First-principles data

Compound  Space group  System  experiment  Method  Remark  Result
tetragonal Ca2NbTiO6  P4/mmm  -  -  DFT-PBEsol  -  density ρ 4.383 g/cm^3; mean distance to the closest neighbouring atom 2.113 Å; unit-cell edge length a 5.529 Å; lattice parameter c 3.928 Å; mean bond length at the Ca site for 12-fold coordination 2.769 Å
monoclinic Sn3Si4  Cm  neutral point defect V_Si (site 8 of 8), supercell size: 42 atoms, chemical potential limit: Si-rich  -  DFT-r2SCAN  -  ΔE_f -0.46 eV
monoclinic VBrCl  Cm  neutral point defect v_Br, cell size N_atoms = 36  -  r²SCAN+D3(BJ)  doubtful  theoretical largest gap near E_F 1.188 eV
geikielite (magnesium metatitanate)  R-3  (0001) slab, film thickness 13.9 Å  -  HSEsol  -  electron affinity (EA) 1.56 eV
α-quartz silicon dioxide  -  point defect N_O, 1 in every 18 substituted  -  PBE+D3  doubtful: it includes the strain energy of another functional's geometry  substitution energy E_sub 4.74 eV
monoclinic Ir2PtNiSi4  Pm  point defect Ru_Ir (next to 2 Ir, 2 Ni and 6 Si), 1 in every 8 substituted  -  DFT-PBEsol  -  unit-cell edge length a 5.326 Å; lattice parameter b 3.456 Å; lattice parameter c 6.022 Å; ⟨d_NN⟩ (dopant site, 10-fold coordination) 2.579 Å; per-atom volume change ΔV/V_0 -0.259 %
orthorhombic TiMo3N2  Imm2  -  -  DFT-PBEsol  -  unit-cell edge length a 4.203 Å; lattice parameter b 4.220 Å; lattice parameter c 7.892 Å; density ρ 8.630 g/cm^3; mean distance to the closest neighbouring atom 2.065 Å; minimum atomic pair distance r_min 2.037 Å
triclinic RbKH2In2B2P4O18  P1  -  -  PBEsol+D3(BJ)  -  formation energy per atom -2.19 eV per atom
tetragonal TiNbC2  P4/mmm  neutral point defect V_C (next to 4 Nb and 2 Ti), 32-site supercell, all Δμ = 0 relative to the elemental phases  -  DFT-PBEsol  -  ΔE_f 0.44 eV
BiSbSTe2  R3m  sheet, 2 layers  -  HSE06@PBE  doubtful  valence band maximum below the vacuum level 4.94 eV
tetragonal LiAg3  I4/mmm  point defect Ni_Ag (site 1 of 2), 16.7% Ni substitution  -  DFT-PBE  -  average DOS within approximately ±0.4 eV of the Fermi level 0.403 states/eV per atom
TaNbP2  Pc  Ge substituting for P (site 2 of 2), 1 in 16  -  DFT-r2SCAN  doubtful  theoretical E_gap (HOMO-LUMO) 0.000 eV
trigonal ordered In0.5Ga0.5Se  P3m1  isolated sheet, 4-layer-thick film  -  r²SCAN+D3(BJ)  doubtful  electron affinity (EA) 4.98 eV
wurtzite gallium(III) nitride  P6_3mc  -  band gap = 3.39 eV (2H, direct)  PBE+D3(BJ)  -  theoretical largest gap near E_F 2.059 eV; theoretical E_gap (HOMO-LUMO) 2.059 eV
orthorhombic ScMnNi2P2(0 1 0)  Pmc2_1  film thickness 20.6 Å  -  DFT-PBEsol  -  vacuum work function 3.16 eV
CaLaAlO4  I4mm  Ge substituting for Al, 1 in 5  -  DFT-HSE06  doubtful  M_tot per cell 0.500 μB; maximum local spin moment 0.091 μB
wurtzite gallium antimonide(10-10)  P6_3mc  film thickness 7.5 Å  GaSb (F-43m): ionisation energy = 4.91 eV  DFT-PBEsol  -  valence band maximum below the vacuum level 4.56 eV
orthorhombic La4CuPtO8  Cmmm  -  -  DFT-PBE  doubtful  average DOS within approximately ±0.4 eV of the Fermi level 0.329 states/eV per atom; maximum local spin moment 0.000 μB
hexagonal ordered GaSe0.5S0.5  P-6m2  neutral point defect V_Ga (next to 1 Ga and 3 S), cell size N_atoms = 32  -  PBE+D3(BJ)  -  average nearest-neighbor outward relaxation at the defect site 0.125 Å; maximum host-atom displacement 1.100 Å
full-Heusler Co2FeAl(1 1 0)  -  film thickness 4.0 Å  -  DFT-PBEsol  -  vacuum work function 4.78 eV
orthorhombic zirconium pentatelluride  Cmcm  isolated sheet, layer number N = 1  -  r²SCAN+D3(BJ)  -  formation energy per atom -0.49 eV per atom
rhombohedral ScAlIn2O6  R3  -  -  DFT-PBEsol  -  m_e* 0.32 m_0
trigonal MnFe2Ni9(0001)  P-3m1  film thickness 18.2 Å  -  MEAM (force field)  -  γ_surf 1.82 J/m²
B6AsP2Sb3  P31m  -  -  rSCAN  -  harmonic average of the effective mass of holes over crystal directions 0.310 m_0; mixing energy relative to B2PSb and B2AsSb in the P3m1 structure -5.198 meV atom⁻¹
GeSi2O6  C222  -  -  MACE-MPA-0 (machine-learned potential)  -  mean atomic volume 14.8 Å³/atom
trigonal SnSi2Ge3(11-20)  P3m1  H-terminated 6.1 Å slab  -  DFT (LDA)  -  valence band maximum below the vacuum level 4.58 eV
orthorhombic TaAl(0 1 0)  Cmmm  film thickness 14.8 Å  -  DFT-PBE  -  mean distance to the closest neighbouring atom 2.797 Å; film thickness (nucleus to nucleus) 12.61 Å; minimum atomic pair distance r_min 2.745 Å
rhombohedral KInS2(11-20)  R-3m  film thickness 5.9 Å  -  DFT-PBE  -  γ_surf 0.33 J/m²
cubic LiSc2Pt(1 1 0)  Fm-3m  film thickness 9.2 Å  -  DFT-PBEsol  -  average DOS within approximately ±0.2 eV of the Fermi level 1.019 states/eV per atom
orthorhombic Ta2MoCN2(0 1 0)  Amm2  film thickness 18.2 Å  -  DFT-r2SCAN  -  vacuum work function 4.50 eV
monoclinic Ta2S5  C2/m  isolated sheet, layer number N = 1  -  PBE+D3(BJ)  -  electron affinity (EA) 5.63 eV
tetragonal BaCr2As2(1 0 1)  I4/mmm  film thickness 7.6 Å  -  DFT-PBEsol  not the ground state  mean distance to the closest neighbouring atom 2.573 Å; film thickness (nucleus to nucleus) 6.495 Å; minimum atomic pair distance r_min 2.390 Å